First-principles data

| Formula | Symmetry | Theory | Remark | Highest phonon wavenumber at q = 0 (without LO–TO splitting) [cm-1] |
|---|---|---|---|---|
| Ca3BiSb | Pmmn | r²SCAN+rVV10 | has imaginary modes; without LO-TO splitting | 240 |
| orthorhombic CoCl2·H2O | Pna21, no. 33 | r²SCAN+U+rVV10 | without LO-TO splitting | 3638 |
| monoclinic AuSbO4 | Cc, no. 9 | r²SCAN | without LO-TO splitting | 827 |
| orthorhombic ordered SnTe0.75Se0.25 | Cmmm, no. 65 | r²SCAN+rVV10 | has imaginary modes; without LO-TO splitting | 135 |
| PbZrO3 | I4/mcm | r²SCAN | has imaginary modes; without LO-TO splitting | 790 |
| cubic Y3Al3Cr2O12 | Ia-3d, no. 230 | r²SCAN+U | without LO-TO splitting | 845 |
| orthorhombic AgSe3I | Pmna, no. 53 | r²SCAN+rVV10 | without LO-TO splitting | 266 |
| cubic TiFeRhAl | F-43m, no. 216 | r²SCAN | without LO-TO splitting | 340 |
| monoclinic In2HfSe3 | P21/m, no. 11 | r²SCAN+rVV10 | without LO-TO splitting | 208 |
| tetragonal Cu2MnGaTe4 | I-42m, no. 121 | r²SCAN+rVV10 | without LO-TO splitting | 215 |
| monoclinic InTa(PO4)2 | C2/m, no. 12 | r²SCAN | has imaginary modes; without LO-TO splitting | 1277 |
| LiCaVO4 | Cmcm | r²SCAN | without LO-TO splitting | 890 |